DFT results

crystal, space group, case, method, remark, result
Ni3Au2Cd3, Pmmm, +0.8% biaxial strain in the (001) plane, DFT (r2SCAN), doubtful, electronic DOS in a window of about ±0.2 eV centered on the Fermi energy 0.368 states/eV per atom
PdTaNbTe6, -, ultrathin sheet, DFT-PBEsol, doubtful, electronic DOS in a window of about ±0.2 eV centered on the Fermi energy 0.254 states/eV per atom
CuPbSTe, R3m, -, LDA (VWN), -, electronic DOS in a window of about ±0.2 eV centered on the Fermi energy 0.616 states/eV per atom; mean carrier speed at the Fermi energy 6.018 10⁵ m/s
TaTiN, "P4/nmm, tetragonal", -, DFT-PBE, -, electronic DOS in a window of about ±0.2 eV centered on the Fermi energy 0.969 states/eV per atom
Ni3S2, R32, -, DFT (r2SCAN), -, electronic DOS in a window of about ±0.2 eV centered on the Fermi energy 0.397 states/eV per atom
Nb3Au, Pm-3n, on the lattice of Nb3Ir, DFT-PBEsol, -, electronic DOS in a window of about ±0.2 eV centered on the Fermi energy 1.310 states/eV per atom
ZrNb3C2N2, Pm, on the lattice of TaNb3C2N2, DFT-PBEsol, -, electronic DOS in a window of about ±0.2 eV centered on the Fermi energy 0.516 states/eV per atom
PtNi3Ti2Si2, "Pm, monoclinic", +2.4% strain applied along the [001] axis, DFT-PBEsol, -, electronic DOS in a window of about ±0.2 eV centered on the Fermi energy 0.450 states/eV per atom; strain energy 2.489 meV atom⁻¹; uniaxial tensile stress (negative in compression) 2.725 GPa
NbP (niobium phosphide), "P-6m2, hexagonal", -, optB88-vdW, -, electronic DOS in a window of about ±0.2 eV centered on the Fermi energy 0.296 states/eV per atom; G_VRH 108.9 GPa; VRH Young's modulus 271.9 GPa; C11 256.2 GPa; C12 111.2 GPa; C13 135.9 GPa
LuNbSe4, "P-6m2, hexagonal", "(0001) biaxial strain, ε = +1%", r2SCAN+D3(BJ), -, electronic DOS in a window of about ±0.2 eV centered on the Fermi energy 1.105 states/eV per atom
Ti2SSe2Te, "P3m1, trigonal", "+3% biaxial strain in (0001), no Poisson relaxation", optB88-vdW, doubtful, electronic DOS in a window of about ±0.2 eV centered on the Fermi energy 0.492 states/eV per atom
Au2PbHfO4, "P-3m1, trigonal", fixed Ag2PbHfO4 cell, DFT (r2SCAN), doubtful, electronic DOS in a window of about ±0.2 eV centered on the Fermi energy 0.166 states/eV per atom